Simulation summary

HSE run on Ca6AuZn5 (C2/m), In substituting for Zn (next to 8 Ca), 1 in 15 finished: electronic density of states near the Fermi level (within about 0.4 eV) = 0.506 states/eV per atom
N12 run on Ru2PO5 (I41/amd) finished: electronic density of states near the Fermi level (within about 0.4 eV) = 0.215 states/eV per atom
LDA run on Ti2W (P-3m1) finished: electronic density of states near the Fermi level (within about 0.4 eV) = 1.408 states/eV per atom
optB86b-vdW run on YbRu2Si2 (I4/mmm) finished: electronic density of states near the Fermi level (within about 0.4 eV) = 0.419 states/eV per atom
HSE03 run on Ca2Ir4ZnGa3 (P-4m2), neutral Zn-on-Ca antisite, 30-atom cell finished: electronic density of states near the Fermi level (within about 0.4 eV) = 0.329 states/eV per atom
HSE12 run on Ta2Nb3Ni (R-3m) finished: electronic density of states near the Fermi level (within about 0.4 eV) = 0.714 states/eV per atom
GGA-PBEsol run on Hf3ZrTi2N6 (P4/mmm) finished: electronic density of states near the Fermi level (within about 0.4 eV) = 0.380 states/eV per atom
GGA-PBEsol run on Ta6AlGe (Pm-3) finished: electronic density of states near the Fermi level (within about 0.4 eV) = 1.054 states/eV per atom
r²SCAN run on YRuGa (P-6m2), neutral Ru vacancy, 36-atom cell finished: electronic density of states near the Fermi level (within about 0.4 eV) = 0.688 states/eV per atom
GGA-PBEsol run on Cu3Sn (P63/mmc), manganese incorporated on the copper sublattice (MnCu), 8.33% Mn-doped finished: electronic density of states near the Fermi level (within about 0.4 eV) = 0.327 states/eV per atom, spin polarization near EF = -6.61 %, total spin moment ms of the cell = 3.276 μB, maximum local spin moment = 3.164 μB
SOGGA11 run on Mn3Fe3Ge2 (P-6m2) finished: electronic density of states near the Fermi level (within about 0.4 eV) = 1.224 states/eV per atom, spin polarization near EF = 4.71 %, maximum local spin moment = 1.885 μB
HSE run on HfNb2Mo3 (P4/mmm), manganese incorporated on the niobium sublattice (MnNb), sublattice concentration 1/8 finished: electronic density of states near the Fermi level (within about 0.4 eV) = 0.762 states/eV per atom
HSE run on Sr2PdNiAs4 (Pm), platinum incorporated on the palladium sublattice (PtPd), sublattice concentration 1/4 finished: electronic density of states near the Fermi level (within about 0.4 eV) = 0.299 states/eV per atom
WC run on La2PdAu3Ge4 (P4mm) finished: electronic density of states near the Fermi level (within about 0.4 eV) = 0.392 states/eV per atom
GGA-PBEsol run on Li2BaCd2Ge2 (R-3m), Ga substituting for Ge, 1 in 8 finished: electronic density of states near the Fermi level (within about 0.4 eV) = 0.316 states/eV per atom
r2SCAN+SOC run on Ta3B4 (Immm) finished: electronic density of states near the Fermi level (within about 0.4 eV) = 0.261 states/eV per atom
HSE run on MgZnGa (C2/m), neutral vacant gallium site (VGa), cell size N_atoms = 24 (remark: doubtful: a label or description may not fit the structure that was computed) finished: electronic density of states near the Fermi level (within about 0.4 eV) = 0.260 states/eV per atom
r²SCAN run on Sc5BiSe4 (Immm), neutral vacant selenium site (VSe) (site 2 of 2), cell size N_atoms = 30 finished: electronic density of states near the Fermi level (within about 0.4 eV) = 0.590 states/eV per atom
HSE run on ZnMn2Te4 (I41/amd), aluminum incorporated on the zinc sublattice (AlZn), sublattice concentration 1/4 finished: electronic density of states near the Fermi level (within about 0.4 eV) = 0.298 states/eV per atom, spin polarization near EF = 93.07 %, total spin moment ms of the cell = 33 μB, maximum local spin moment = 4.473 μB
HSE12s+SOC run on CuSbSnS4 (Imma) (remark: doubtful: the average over energy may be far from the value at the Fermi level itself, and can even change the other way) finished: electronic density of states near the Fermi level (within about 0.4 eV) = 0.113 states/eV per atom
HSE run on TiS (P-6m2), zirconium incorporated on the titanium sublattice (ZrTi), sublattice concentration 1/18 finished: electronic density of states near the Fermi level (within about 0.4 eV) = 0.127 states/eV per atom
OFR2 run on YFeSi (P4/nmm) finished: electronic density of states near the Fermi level (within about 0.4 eV) = 0.835 states/eV per atom
r²SCAN run on HfZr2Ta3N6 (P3m1), Na substituting for Ta (site 1 of 3), 1 in 12 finished: electronic density of states near the Fermi level (within about 0.4 eV) = 0.255 states/eV per atom
r²SCAN run on TaMoN (P4/nmm) finished: electronic density of states near the Fermi level (within about 0.4 eV) = 0.228 states/eV per atom
GGA-PBEsol run on Ta2Si (I4/mcm), rhodium incorporated on the tantalum sublattice (RhTa), sublattice concentration 1/16 finished: electronic density of states near the Fermi level (within about 0.4 eV) = 0.579 states/eV per atom
GGA-PBEsol run on MoW2FeS4 (P-1) finished: electronic density of states near the Fermi level (within about 0.4 eV) = 0.492 states/eV per atom, spin polarization near EF = -17.84 %, maximum local spin moment = 2.776 μB, formation energy referenced to the P-1 phases of Mo3FeS4 and W3FeS4 = -6.73 meV atom⁻¹
vdW-DF run on Sc4RhPd2Ga (R-3m) finished: electronic density of states near the Fermi level (within about 0.4 eV) = 0.650 states/eV per atom
GGA-PBEsol run on BaIr4Ge6 (I-42m) finished: electronic density of states near the Fermi level (within about 0.4 eV) = 0.250 states/eV per atom
LAK run on Co2N (Pnnm) finished: electronic density of states near the Fermi level (within about 0.4 eV) = 0.848 states/eV per atom
HSE12s run on Y6CoSn2 (P31m), cadmium incorporated on the tin sublattice (CdSn), sublattice concentration 1/6 finished: electronic density of states near the Fermi level (within about 0.4 eV) = 0.875 states/eV per atom
vdW-DF-cx run on Ta2V2Cr7WMo4 (I-42m) finished: electronic density of states near the Fermi level (within about 0.4 eV) = 0.626 states/eV per atom
r²SCAN run on TiRu4Al3 (I4/mmm), platinum incorporated on the ruthenium sublattice (PtRu), sublattice concentration 1/16 finished: electronic density of states near the Fermi level (within about 0.4 eV) = 0.592 states/eV per atom